Compound, Symmetry, Functional, Remark, Energy of mixing from HfZrGe2O8 and HfZrSi2O8 in the I-4 structure [meV/atom]
tetragonal ordered Hf₀.₅Zr₀.₅Si₀.₅Ge₀.₅O₄, I-4, SCAN, doubtful: it includes the strain energy of another functional's geometry, 4.746